Calculated properties

Calculations on Ag5F8 [C2/m] with DFT-r2SCAN yield an elastic stiffness C11 of 32.5 GPa, an elastic stiffness C12 of 21.7 GPa, an elastic stiffness C13 of 19.8 GPa, an elastic stiffness C22 of 144 GPa, an elastic stiffness C23 of 27.9 GPa and an elastic stiffness C33 of 37.5 GPa.
Calculations on D022 VNi3 [#139] with DFT-r2SCAN yield an unscreened free-electron (Drude) plasma energy of 3.91 eV, a lowest volume plasmon energy E_p of 6.53 eV, a fraction of incident sunlight absorbed by an opaque specimen of 34 %, a luminous transmittance T_lum for a 10 nm thin film of 6 %, a bandwidth of hyperbolic dispersion of 0.00 eV and a mean imaginary part of the interband dielectric function from 800 to 2500 nm of 38.
With DFT-r2SCAN, we obtain for Ca2Au3ZnGe4 [#115] a dip position in the reflection spectrum of 530 nm and a reflectivity at the dip wavelength of 45 %.
With DFT-r2SCAN, we obtain for SrPdZnSi2 [#119] a volume of 18 Å3/atom.
With r2SCAN+rVV10, we obtain for C12H16BrFN2Pd [#2] an electron effective mass m* of 3.00 m₀.
Calculations on Ag3Zn2Ga3 [P-1] with DFT-r2SCAN yield an interband ε_2 at 3 eV of 11 and an interband ε_2 at 5 eV of 3.2.
With r2SCAN+rVV10, we obtain for C19H10ClNO4 [#9] a shortest H–N distance of 1.02 angstrom, a shortest C–H distance of 1.08 angstrom, a shortest C–O distance of 1.21 angstrom, a shortest C–C distance of 1.35 angstrom, a shortest C–N distance of 1.35 angstrom and a shortest C–Cl distance of 1.72 angstrom.
Calculations on TlPbMnBr5 [#15] with DFT-HSE06 yield a computed energy gap of 4.0 eV.
Calculations on GdAg2 [#139] with DFT-r2SCAN yield a CIE L* of 78, an a* coordinate in CIELAB color space of -2, a CIE 1976 b* coordinate of 2 and a CIELAB chroma C* of 3.
With r2SCAN+rVV10, we obtain for NiFeSe4 [#12] a total magnetic moment per atom of 0.0 Bohr magnetons per atom.
Calculations on BaPdPu2S4 [#63] with DFT-r2SCAN yield an enthalpy of formation of -2.0 eV per atom.
Calculations on K2Ca2NpO6 [#12] with DFT-r2SCAN yield an energy separation to the next valence band of the same spin of 0.97 eV and a magnitude of the VBM offset between spin channels of 0.84 eV.
With r2SCAN+U, we obtain for Ra2MnNbO6 [I4/mmm] a computed energy gap of 1.2 eV.
Calculations on Li2HfBr6 [P-31c] with r2SCAN+rVV10 yield a shortest Hf–Br distance of 2.61 angstrom and a shortest Li–Br distance of 2.71 angstrom.
With DFT-r2SCAN, we obtain for WMo2MnB4 [#38] (remark: metallic, and in good metals electrons carry most of the heat) a K/G of 1.51, a longitudinal acoustic velocity of 7.47 km/s, a transverse elastic wave velocity v_t of 4.43 km/s, a mean acoustic wave velocity of 4.90 km/s, a θ_D of 678 K and a κ_ph,min of 2.0 W m⁻¹ K⁻¹.
With r2SCAN+rVV10 shifted to the HSE06 gap, we obtain for Na2SrPaS4 [#119] a refractive index at 589 nm (E ⊥ c) of 2.22 and a refractive index along the c axis at 589 nm of 2.29.
With r2SCAN+rVV10, we obtain for K2PrBr5 [#62] an elastic stiffness C11 of 29.3 GPa, an elastic stiffness C12 of 15.6 GPa, an elastic stiffness C13 of 10.6 GPa, an elastic stiffness C22 of 45.2 GPa, an elastic stiffness C23 of 17.6 GPa and an elastic stiffness C33 of 34.6 GPa.
Calculations on BaCoIO6 [#149] with DFT-r2SCAN yield a volume of 14 Å3/atom.
Calculations on YCu2Br6 [#15] with r2SCAN+U+rVV10 yield a mean Bader atomic volume of yttrium of 14.8 Å³, a mean Bader atomic volume of copper of 14.5 Å³ and a mean Bader atomic volume of bromine of 36.3 Å³.
Calculations on C4H12Cu3N20 [#2] with DFT-HSE06 yield a computed smallest valence-to-conduction band separation at the same k-point of 2.54 eV.
With DFT-r2SCAN, we obtain for AgAl7 [#69] an interband ε_2 at 0.5 eV of 227, an interband ε_2 at 0.75 eV of 107, an interband ε_2 at 1 eV of 56, an interband ε_2 at 1.25 eV of 31, an interband ε_2 at 1.5 eV of 24 and an interband ε_2 at 2 eV of 31.
Calculations on CaP6N12H4 [#64] with DFT-r2SCAN yield a m_e* along b of 0.50 m₀, an effective electron mass in the c direction of 0.80 m₀ and a m_e*[100] of 1.2 m₀.
Calculations on DyPSeS3 [P-1] with r2SCAN+rVV10 yield a volume of 24 Å3/atom.
Calculations on Co4ZnGe2 [R-3m] with DFT-r2SCAN yield a 3d-projected local density of states at the Fermi level per eV per cobalt atom of 0.60, a 3d-projected local density of states at the Fermi level per eV per zinc atom of 0.020, a 4s-projected local density of states at the Fermi level per eV per germanium atom of 0.023 and a 4p-projected local density of states at the Fermi level per eV per germanium atom of 0.14.
With r2SCAN+U, we obtain for Tl2U3NpO12 [#166] an electric field gradient (EFG) V_zz at thallium nuclei of -4.93 ×10²¹ V/m² and an EFG asymmetry parameter η at the Tl site of 0.00.
Calculations on TiTaMn2Ir2Al2 [#115] with DFT-r2SCAN yield a mass per unit volume of 11.7 g/cm³.
Calculations on C9H11N3O2S [#2] with r2SCAN+rVV10 yield a shortest C–S distance of 1.70 angstrom.
Calculations on YAlTiO5 [#55] with r2SCAN shifted to the HSE06 gap yield a threshold energy for direct absorption of 1 per micrometer of 5.47 eV, a computed absorption onset energy minus bandgap of 0.26 eV, a threshold energy for direct absorption of 10 per micrometer of 5.71 eV, a coefficient of direct absorption for 589 nm light of 0.00 per μm and a photovoltaic efficiency limit of a 0.5 μm film from direct optical transitions of 0.0 %.
Calculations on Ba2EuPuO6 [P21/c] with r2SCAN+U yield a Eu spin moment magnitude (with SOC) of 5.91 μ_B and a Pu spin moment magnitude (with SOC) of 2.60 μ_B.
With r2SCAN+rVV10, we obtain for C10H6Br2Cl2CuI2N2 [#15] a shortest Cu–Cl distance of 2.26 angstrom.
With r2SCAN+rVV10, we obtain for TiSb3S8 [#166] an elastic stiffness C11 of 130 GPa, an elastic stiffness C12 of 36.8 GPa, an elastic stiffness C13 of 10.9 GPa, an elastic stiffness C33 of 32.9 GPa, an elastic stiffness C44 of 9.8 GPa and an elastic stiffness C14 of 3.3 GPa.
With DFT-r2SCAN, we obtain for Ca3Au5 [#189] a ratio of absorption cross-section to particle volume for a small sphere suspended in water at wavelengths of 400 to 700 nm of 28 μm²/μm³ and a ratio of absorption cross-section to particle volume for a small sphere suspended in water at wavelengths of 700 to 1350 nm of 9.0 μm²/μm³.